Computed values

With r²SCAN, we obtain for InAlP2:Be (P-4m2, 12.5% of Al sites, [Be] = 1.4×10²¹ cm⁻³) (ordered alloy, neutral dopants in a periodic supercell, undoped r2SCAN lattice parameters, without SOC) (remark: not checked against measurements) a hole–dopant scattering potential (rms matrix element × cell volume) for states 0.78 Å⁻¹ apart and 0.21 eV from the band edge of 31 eV Å³. With TASK on r²SCAN geometries, we obtain for heavily doped AlAs (F-43m) with 3.12% substitution of Al by Be ([Be] = 6.8×10²⁰ cm⁻³) (periodically repeated neutral dopants, lattice constants fixed at the undoped r2SCAN values, no SOC) (remark: not checked against measurements) a hole–dopant scattering potential (rms matrix element × cell volume) for states 0.55 Å⁻¹ apart and 0.17 eV from the band edge of 33 eV Å³. Calculations on heavily doped BP (F-43m) with 1.56% substitution of P by Si ([Si] = 6.7×10²⁰ cm⁻³) (periodically repeated neutral dopants, lattice constants fixed at the undoped r2SCAN values, no SOC) with TASK on r²SCAN geometries (remark: not checked against measurements) yield a hole–dopant scattering potential (rms matrix element × cell volume) for states 0.60 Å⁻¹ apart and 0.33 eV from the band edge of 29 eV Å³.